compound; system; functional; remark; carbon 1s ionisation energy referred to the adsorbate-free surface's vacuum level after calibration against a single measured line [eV]
SiO2 (amorphous, dried, strained and exposed Si, free OH: 1.4/nm²); "C atom (in C2H5; bonded to 2 H and C, and to Si of the surface) of reacted AlEt3 (split into C4H10Al (on O) and C2H5 (on Si)), areal coverage of 0.69 per square nanometer"; PBEsol ΔSCF on r2SCAN+rVV10 geometries; "its lab check passed, but had no case like this; one small patch, and a learned potential made the glass; the surface is metastable, as it has a lower form; other products may be lower"; 290.33